the dissociation of gas-phase Sn(SiH₃)⁻ into Sn and SiH₃⁻ was studied in ωB97M-V//ωB97X-D3(BJ) (remark: not checked against measurements; an atom's spin-orbit lowering may be too small), where its dissociation energy D_0 equals 2.23 eV.

the gas-phase dissociation AlH(NMe2)⁻ → AlH⁻ + NMe2 was studied in ωB97M-V//ωB97X-D3(BJ) (remark: not checked against measurements), where its dissociation energy D_0 equals 3.39 eV.

the Cl⁻ + NiF dissociation channel of isolated NiFCl⁻ was studied in ωB97M-V//ωB97X-D3(BJ) (remark: not checked against measurements), where its dissociation energy D_0 equals 3.13 eV.

TiH₂F₂⁺(g) dissociating from its rearranged geometry to TiH₂F(g) and F⁺(g) was studied in ωB97M-V//ωB97X-D3(BJ) (remark: not checked against measurements; an electronic state is unsure), where its dissociation energy D_0 equals 15.35 eV.

the dissociation of gaseous WF₅(OH)⁻ into WF₅ and OH⁻ was studied in ωB97M-V//ωB97X-D3(BJ) (remark: not checked against measurements), where its dissociation energy D_0 equals 5.12 eV.

Within ωB97M-V//ωB97X-D3(BJ), the gas-phase dissociation InH2(AsH3)⁺ → InH(AsH3) + H⁺ (remark: not checked against measurements) is found to have a dissociation energy D_0 of 9.15 eV.

anion dissociation (ZnHF⁻ → ZnH⁻ + F, gas phase) was studied in ωB97M-V//ωB97X-D3(BJ) (remark: not checked against measurements), where its dissociation energy D_0 equals 4.69 eV.

Within ωB97M-V//ωB97X-D3(BJ), the gas-phase dissociation BH3(NH3)⁺ → BH2(NH3)⁺ + H (remark: not checked against measurements) is found to have a dissociation energy D_0 of 0.77 eV.

the gas-phase dissociation Cu(nacnac)(CO)⁺ → Cu(nacnac)⁺ + CO (nacnac: N,N'-dimethyl-2,4-pentanediiminato) was studied in ωB97M-V//ωB97X-D3(BJ) (remark: not checked against measurements), where its dissociation energy D_0 equals 1.27 eV.

the gas-phase dissociation CF3C≡CF⁻ → CF3CC + F⁻ (parent molecule: tetrafluoropropyne) was studied in ωB97M-V//ωB97X-D3(BJ) (remark: not checked against measurements), where its dissociation energy D_0 equals 3.28 eV.

the gas-phase dissociation Ru(cod)(CO)⁺ → Ru(CO)⁺ + cod (cod: 1,5-cyclooctadiene) was studied in ωB97M-V//ωB97X-D3(BJ) (remark: not checked against measurements; far from the other functionals), where its dissociation energy D_0 equals 3.79 eV.

Within ωB97M-V//ωB97X-D3(BJ), the gas-phase dissociation InMe2(OAc)⁻ (rearranged) → InMe2⁻ + OAc (remark: not checked against measurements) is found to have a dissociation energy D_0 of 3.64 eV.

Within ωB97M-V//ωB97X-D3(BJ), the gas-phase fragmentation of the Ni(NH₂)⁻ anion to Ni⁻ + NH₂ (remark: not checked against measurements; the double hybrid and the other functionals disagree; a ground state's spin is unsure) is found to have a dissociation energy D_0 of 2.47 eV.

Within ωB97M-V//ωB97X-D3(BJ), the gas-phase dissociation GaMe2(NMe3)⁻ → GaMe2⁻ + NMe3 (remark: not checked against measurements) is found to have a dissociation energy D_0 of 0.22 eV.

the gas-phase dissociation GeCl2(NHMe2)⁺ → GeCl(NHMe2) + Cl⁺ was studied in ωB97M-V//ωB97X-D3(BJ) (remark: not checked against measurements), where its dissociation energy D_0 equals 8.83 eV.

Within ωB97M-V//ωB97X-D3(BJ), the gas-phase dissociation ZnCl(OtBu)⁻ → ZnCl⁻ + OtBu (remark: not checked against measurements) is found to have a dissociation energy D_0 of 2.23 eV.

anion dissociation (TeO₂F₂⁻ → TeO₂F⁻ + F, gas phase) was studied in ωB97M-V//ωB97X-D3(BJ) (remark: not checked against measurements), where its dissociation energy D_0 equals 2.39 eV.

Within ωB97M-V//ωB97X-D3(BJ), the gas-phase dissociation GeH3(NHMe)⁺ → GeH2(NHMe) + H⁺ (remark: not checked against measurements) is found to have a dissociation energy D_0 of 8.58 eV.

the gas-phase dissociation SiMe2(CF3)⁻ → SiMe2⁻ + CF3 was studied in ωB97M-V//ωB97X-D3(BJ) (remark: not checked against measurements), where its dissociation energy D_0 equals 4.13 eV.

the gas-phase dissociation WCl2Br⁺ → WCl2 + Br⁺ was studied in ωB97M-V//ωB97X-D3(BJ) (remark: not checked against measurements; a ground state's spin is unsure), where its dissociation energy D_0 equals 7.23 eV.

Within ωB97M-V//ωB97X-D3(BJ), the gas-phase dissociation MoSF⁻ → MoS⁻ + F (remark: not checked against measurements; a ground state's spin is unsure) is found to have a dissociation energy D_0 of 5.82 eV.

Within ωB97M-V//ωB97X-D3(BJ), the gas-phase dissociation Ni(CO)2(CNMe)⁺ → Ni(CO)(CNMe) + CO⁺ (CNMe: methyl isocyanide) (remark: not checked against measurements; the double hybrid and the other functionals disagree) is found to have a dissociation energy D_0 of 8.93 eV.

Within ωB97M-V//ωB97X-D3(BJ), the gas-phase Cl-loss channel [InFCl₂]⁺ → [InFCl]⁺ + Cl (remark: not checked against measurements) is found to have a dissociation energy D_0 of 0.80 eV.

Within ωB97M-V//ωB97X-D3(BJ), the gas-phase dissociation InCpMe⁺ → InMe + Cp⁺ (remark: not checked against measurements) is found to have a dissociation energy D_0 of 3.69 eV.